Calculated properties

[DFT-r2SCAN] amorphous InGaZnO4 quenched at 270 K/ps, Ga atom (bonded to 4 O; 3.58 Å from the defect) at an O vacancy holding one H (charge +1; as H on metal; the missing O was bonded to 1 In, 1 Ga and 1 Zn; nearest metals Ga at 2.0 Å, In at 2.1 Å, Zn at 2.7 Å, In at 3.1 Å and Ga at 3.4 Å) (remark: not checked against measurements; a learned potential made the glass; without the cell's charged background, about 0.2 eV higher per unit of positive charge; with the core hole its sign may differ): initial-state Ga 1s binding energy relative to the average for gallium in the defect-free film = 0.04 eV, initial-state Ga 1s core-level binding energy shift relative to the same atom in the defect-free structure = 0.02 eV